DFT results

compound & symmetry & theory & result \\
\hline
triclinic CsSb$_2$S$_4$ & P$\bar{1}$, triclinic & r²SCAN+rVV10 & effective electron mass at 15° to the a direction 0.25 mₑ; electron effective mass along a direction 7° from [011] 1.3 mₑ; electron effective mass along a direction 20° from [1$\bar{1}$1] 2.4 mₑ \\
tetragonal CaIr$_2$GaAs & P4/nmm, tetragonal & DFT (r2SCAN) & occupation n_4s per As atom 1.6; occupied As 4s band centre relative to E$_F$ -12.86 eV; occupation n_4p per As atom 3.6; occupied As 4p band centre relative to E$_F$ -5.45 eV \\